Simulation summary

With AM05, we obtain for Al6As5Se (space group C2/m) a density of states within about 0.4 eV of the Fermi energy of 0.285 states/eV per atom.
With BEEF-vdW, we obtain for Ru3FeGa2 (space group P4/mmm, No. 123) a density of states within about 0.4 eV of the Fermi energy of 0.782 states/eV per atom and a maximum spin magnetic moment on a single atom of 2.431 μ_B.
Calculations on Sr2Ga6Al7Si (space group Immm, No. 71) (near configuration) with r²SCAN yield a density of states within about 0.4 eV of the Fermi energy of 0.271 states/eV per atom and an E_int of the pair (< 0 for attraction) of 0.221 eV.
Calculations on Co3Ni4Al7 (space group P4mm, No. 99) with r²SCAN (remark: doubtful: a missing or small moment may come from starting with too little spin, or none) yield a density of states within about 0.4 eV of the Fermi energy of 0.468 states/eV per atom.
Calculations on W5Mo (space group P4/mmm, No. 123) with BLYP yield a density of states within about 0.4 eV of the Fermi energy of 0.536 states/eV per atom.
With PBEsol, we obtain for ZrVNi4Ga2 (space group P4/mmm, No. 123) a density of states within about 0.4 eV of the Fermi energy of 0.765 states/eV per atom and an energy relative to the composition-weighted average of VNi2Ga and ZrNi2Ga in their Fm-3m forms of -0.567 meV/atom.
Calculations on NbCo3Al2 (space group P4/mmm, No. 123) with HSE12s yield a density of states within about 0.4 eV of the Fermi energy of 0.357 states/eV per atom.
With HSE06, we obtain for ZrPtPdIn (space group F-43m) a density of states within about 0.4 eV of the Fermi energy of 0.457 states/eV per atom.
Calculations on YNb2Fe2 (space group I4/mmm) with optB88-vdW yield a density of states within about 0.4 eV of the Fermi energy of 0.780 states/eV per atom.
With PBEsol, we obtain for a Cd_Mo center in majindeite (Mg2Mo3O8) (on 1 of 6 sublattice sites) (remark: doubtful: this method may have relaxed the cell to another structure than the given one) a density of states within about 0.4 eV of the Fermi energy of 0.094 states/eV per atom.
With TM, we obtain for a Co_As center in Cu3AsSe4 (space group I-42m, No. 121) (on 1 of 4 sublattice sites) a density of states within about 0.4 eV of the Fermi energy of 0.478 states/eV per atom, a spin polarisation near the Fermi level of 3.87 %, a net spin magnetic moment per cell of 1.125 μ_B and a maximum spin magnetic moment on a single atom of 1.700 μ_B.
With HISS, we obtain for Ti4ZnGe7 (space group I-4m2, No. 119) a density of states within about 0.4 eV of the Fermi energy of 0.293 states/eV per atom.
With HISS, we obtain for Cu substituting for Ni in Sc3Ni2Ga (space group P4/mmm) (1 in 8) a density of states within about 0.4 eV of the Fermi energy of 0.426 states/eV per atom.
With HSE06, we obtain for a Hg_Zn center (site 3 of 3) in SrCa2Zn9 (space group C2/m, No. 12) (on 1 of 27 sublattice sites) a density of states within about 0.4 eV of the Fermi energy of 0.364 states/eV per atom.
Calculations on NaPoSeS (space group F222) with PBEsol yield a density of states within about 0.4 eV of the Fermi energy of 0.236 states/eV per atom.
With OFR2, we obtain for Hf2CS (space group R3m) a density of states within about 0.4 eV of the Fermi energy of 0.152 states/eV per atom.